{"formula": "C₆H₂₂Br₄N₂Sn", "sg": "#2", "xc": "PBEsol+D3(BJ)", "electron effective mass m* [m_0]": 0.96}
{"formula": "C₇H₆N₄Se", "sg": "#2", "xc": "rVV10", "remark": "doubtful", "electron effective mass m* [m_0]": 4.52}